First-principles data

A Ga atom (neighbours O at 1.82, 1.84 and 1.85 Å; H at 1.64 Å; nearest metal Zn at 2.89 Å; 1.64 Å from the defect) at an O vacancy holding one H (charge +1; as H on metal; the missing O was bonded to 1 Ga and 3 Zn; nearest metals Ga at 1.7 Å, Zn at 2.0 Å, Zn at 2.3 Å, Zn at 2.4 Å and Zn at 3.4 Å) in a-GaZnO (Ga:Zn = 1:5) was studied in LAK on r²SCAN geometries (remark: such values missed their lab check; a learned potential made the glass), where its ⁷¹Ga quadrupole coupling constant (C_Q) equals 8.7 MHz and its EFG tensor asymmetry equals 0.63.
Within r2SCAN meta-GGA, a Zn atom (bonded to 4 O; 3.52 Å from the defect) at an O vacancy with one H 2.1 Å away (charge -1; as H on metal; the missing O was bonded to 2 In and 2 Zn; the metals nearest to the vacant site are In at 1.4 Å, Zn at 2.2 Å, Zn at 2.6 Å, Zn at 2.7 Å and In at 2.7 Å) in amorphous In-Ga-Zn oxide (In:Ga:Zn = 5:1:6) (remark: such values missed their lab check; a learned potential made the glass; the structure isn't a minimum in HSE06; it may ionize in a larger cell; metals trap two of the electrons, and in HSE06 such forms are almost never as stable as charge +1) is found to have a ⁶⁷Zn quadrupole coupling constant (C_Q) of 12.7 MHz and an EFG tensor asymmetry of 0.60.
the reaction Si2H6* → 2 SiH3* on Ni/Si-terminated NiSi(111) precovered with 1.9 dmap per nm² (1.54 nm² cell, dmap: 1-dimethylamino-2-propoxide) was studied in harmonic transition-state theory on rev-vdW-DF2 (remark: this method missed its lab check on clean surfaces' barriers; an adsorbed state may be short-lived; the layer has a lower arrangement that the search missed), where its base-10 logarithm of the forward reaction rate constant in s⁻¹ at 200 °C equals 7.3, its base-10 logarithm of the forward reaction rate constant in s⁻¹ at 300 °C equals 8.2 and its base-10 logarithm of the forward reaction rate constant in s⁻¹ at 400 °C equals 8.8.
Within GGA-PBEsol, Zr-for-Cu substitution at the Σ5 (310)[001] STGB of θ-CuAl2 (0.91 nm² per solute atom) (remark: not checked against measurements; a lower, rearranged form isn't counted; may depend strongly on the coverage) is found to have a minimum segregation energy over all sites, relative to a substitutional site in bulk CuAl2 (negative if bound) of -1.13 eV.
An O atom (bonded to 3 In; 3.94 Å from the defect) at interstitial H (charge -1; as H on metal; nearest metals In at 1.9 Å, In at 2.2 Å, Ga at 2.8 Å, Zn at 2.9 Å and In at 2.9 Å) in amorphous oxide with a metal composition of In:Ga:Zn = 3:1:1 was studied in HSE06 on r²SCAN geometries (remark: such values missed their lab check; a learned potential made the glass; usually not the lowest form at this charge), where its ¹⁷O quadrupole coupling constant (C_Q) equals 4.06 MHz.
Within r2SCAN meta-GGA, SiGe (F-43m) at 6.25% V occupancy of the Ge site (1.5×10²¹ V atoms per cm³) (ordered alloy host at its undoped r2SCAN lattice constants, with a periodic neutral impurity array) (remark: not checked against measurements) is found to have an average linear lattice expansion if the cell were free to relax of 0.251 %, a (Δa/a)/N_dopant of 1.71 Å^3 and a calculated strain-induced band-gap shift (dopant lattice strain only) of 0.012 eV.
Within ωB97X-D3(BJ), the gas-phase ligand exchange Ti(N(CH3)2)3Cp + Al(CH3)3 → Ti(N(CH3)2)2(CH3)Cp + Al(N(CH3)2)(CH3)2 is found to have a Ti–N interatomic distance for the bond that reacts in the first reactant of 1.91 Å, a BO_Mayer(Ti–N) of the reacting bond in reactant 1 of 1.00, a Hirshfeld charge of Ti in the first reactant of 0.44 e, a reacting Al-C bond distance in reactant 2 of 1.96 Å, a Mayer bond order of the reacting Al-C bond in the second reactant of 1.05 and a q(Al) (Hirshfeld, second reactant) of 0.59 e.
Within rev-vdW-DF2, SiHCl3 adsorbed on Si-terminated tetragonal WSi2(112) precovered with 4.0 N(CH3)2 per nm² (1.24 nm² cell) is found to have an adsorbate net charge from Bader charge analysis of -0.01 e, a change in work function due to adsorption of 0.23 eV and a largest harmonic frequency of the adsorbed species of 2204 cm^-1.
The band of the Si-O stretch of OH bonded to La and Si (2 modes per cell) at the reacting site before the step La-O-H* + Hf(NMe2)4 → La-O-Hf(NMe2)3* + HNMe2 (earlier: LaCp3 binds at O-H and loses Cp as CpH, then H2O replaces the grafted group's Cp with OH, releasing CpH (twice)) on α-cristobalite SiO2(101) with 4.9 single silanols per nm² (1.6 nm² cell) was studied in r²SCAN+rVV10 (remark: not checked against measurements; other bonds also changed, which the equation doesn't show), where its integrated IR absorption intensity per cell, polarised along the surface normal equals 56 km/mol.
The recoil ejection of O from the surface of unterminated amorphous InGaZnO4 (O launched straight out along the surface normal, E_recoil = 8.014 eV, 1×O-Zn + 2×O-Ga bonds, 0.90 Å under the highest atom, A = 1.16 nm², T = 0 K, one run) was studied in r²SCAN molecular dynamics (remark: a learned potential made the glass), where its potential energy change ΔV at 5.57 fs along the trajectory equals 0.92 eV, its potential energy change ΔV at 11.88 fs along the trajectory equals 3.39 eV, its potential energy change ΔV at 18.79 fs along the trajectory equals 5.58 eV, its potential energy change ΔV at 31.23 fs along the trajectory equals 6.59 eV, its potential energy change ΔV at 47.81 fs along the trajectory equals 6.99 eV and its potential energy change ΔV at 68.81 fs along the trajectory equals 7.17 eV.
a parallel-plate capacitor of wurtzite-type Al0.67Sc0.33N(0001) with both Mo(110) plates grounded (8 cation planes thick, ordered alloy with zigzag chains of the rarer cation, bcc Mo strained to fit the film, abrupt single-domain model, with Pt in place of the metal of the electrode's first plane at its top interface, at the top electrode) was studied in LDA on r²SCAN+rVV10 geometries (remark: the same calculation in r2SCAN+rVV10 missed its lab check; an electrode reconstructed; includes any change in the interface's bonding), where its ΔΦ_B for electrons (P away from electrode − P toward electrode) equals 0.22 eV.
Be on C's site next to Si on C's site in C (space group Fd-3m) (charge -1, spin 1/2, about C3v symmetry, nucleus: C with 4 C at 1.52 to 1.55 Å, 2.66 Å from the atom with the most spin, mean of 3 alike) was studied in PBEsol on HSE06 geometries, where its isotropic ¹³C hyperfine coupling constant equals 8.92 MHz, its axial component b of the carbon-13 hyperfine tensor (A∥ = a + 2b) equals 1.78 MHz and its atomic spin population (Voronoi partitioning) equals 0.013 electrons.
Within harmonic transition-state theory on r²SCAN+rVV10//rev-vdW-DF2, the reaction (CH3)3CNH2* → CH3C(CH2)(CH3)NH2* + H* on Ru(0001) precovered with 1.3 PhEt per nm² (1.59 nm² cell, PhEt: ethylbenzene) (remark: the same calculation in rev-vdW-DF2 missed its lab check on clean surfaces' barriers; may be too fast, as any rise to the separated fragments isn't counted) is found to have a base-10 logarithm of the forward reaction rate constant in s⁻¹ at 200 °C of 6.5, a base-10 logarithm of the forward reaction rate constant in s⁻¹ at 300 °C of 7.5 and a base-10 logarithm of the forward reaction rate constant in s⁻¹ at 400 °C of 8.2.
Pd on Zr's site in ZrSiO4 (space group I41/amd) was studied in r2SCAN meta-GGA, where its shortest Pd–O separation, defect charge 0 equals 1.97 Å, its Pd displacement from the ideal lattice site, charge state 0 equals 0.45 Å, its shortest Pd–O separation, defect charge -1 equals 2.02 Å, its Pd displacement from the ideal lattice site, charge state -1 equals 0.36 Å, its shortest Pd–O separation, defect charge -2 equals 2.17 Å and its Pd displacement from the ideal lattice site, charge state -2 equals 0.30 Å.
The hafnium–calcium complex (Hf_Ga–Ca_Ga) in monoclinic Ga2O3 (most stable geometry for each charge state) was studied in DD-r²SCAN (remark: the supercell may bias an open shell's anisotropy; not checked against measurements), where its lowest principal value of the defect elastic dipole, q = +1, Fermi energy at the valence-band maximum (expansion positive) equals 22.6 eV, its middle principal elastic dipole moment at charge +1, Fermi level at VBM (sign convention: positive expands the crystal) equals 27.1 eV and its maximum principal elastic dipole, charge +1, E_F − E_VBM = 0 (positive for expansion) equals 30.5 eV.
Within r²SCAN+rVV10, the reaction Ca-O + NH3 → Ca-NH2 + H-O of one molecule with one Ca-O bond in a-CaMgSi2O6 (for cleavage of one typical Ca–O bond of length 2.41 Å, Ca center bound to 7 O, departing O bound to 1 Si and 3 Ca, angles at O of 98°, 101° and 161° to the bond) (remark: a learned potential made the glass; other bonds change too; the attacked bond doesn't fully break; includes a lasting rearrangement of the glass) is found to have a transition-state ΔZPE with respect to the free molecule and the bare glass of 0.08 eV and a ZPE-corrected minus uncorrected reaction energy (both measured from the free gas and the empty glass) of 0.10 eV.